First-principles data

According to r²SCAN, Hf6PtAl2 (P-62m) has an E_f of -0.52 eV atom⁻¹.
According to GGA-PBEsol, TaZr2Ge6 (C222) has a softest optical mode frequency at q = 0 (negative if unstable) of 89.10 cm^-1, an electron-phonon coupling strength λ of 0.307 and an electron MFP at room temperature of 10.69 nm.
According to DFT-LDA, LaNiSi (I41md) has an E_f of -0.73 eV atom⁻¹.
According to HSEsol, GdSnN (P4/nmm) (pressure: 1 GPa) has a softest optical mode frequency at q = 0 (negative if unstable) of 26.71 cm^-1.
According to PET-OMAD-S (machine-learned potential), Ta2Hf5 (I4/mmm) has a G_VRH of 28.40 GPa, a Young's modulus E in the Hill approximation of 77.77 GPa, a C11 of 134.2 GPa, a C12 of 88.04 GPa, a C13 of 83.48 GPa and a C33 of 116.8 GPa.
At the MACE-MPA-0 (machine-learned potential) level, Ti6Rh2MnCo3 (I4mm) shows an atomic volume of 13.7 Å^3/atom.
According to TASK, Al2SiS (I-42d) has a mh* (harmonic average over directions) of 0.602 m₀.
According to HSE, Zr4CuGaC2 (P-6m2) has an average DOS within approximately ±0.2 eV of the Fermi level of 0.407 states/eV per atom.
According to r²SCAN, ordered Mg0.8Zn0.2O (R3m) has a theoretical bandgap of 2.71 eV.
According to HSE, Cu3VS3Se (R3m) has an E_f of -0.70 eV atom⁻¹.
According to r²SCAN, RbK2Br3 (P-3m1) has a theoretical bandgap of 4.98 eV.
According to PET-OMat-S (machine-learned potential), La2TiTe (R-3m) (remark: not the ground state) has an atomic volume of 32.6 Å^3/atom.
At the MACE-MPA-0+D3(BJ) (machine-learned potential) level, MgCd3SeTe3 (Cm) shows an E_f of -0.52 eV atom⁻¹.
At the TPSS level, In2B2P3As (P-4m2) shows an average DOS within approximately ±0.2 eV of the Fermi level of 0.113 states/eV per atom.
At the SG4 level, GaAlS2Se (Cm) (ε_biax = +1% in the (100) plane) shows a strain energy per atom of 0.996 meV per atom and an average of the two in-plane principal stresses (tension taken as positive) of 0.820 GPa.
According to GGA-PBEsol, RbNbF3 (Pm-3m) (remark: doubtful: the cells may be in different spin or electronic states, so their differences needn't come from the stated change) has an atomic volume of 15.7 Å^3/atom.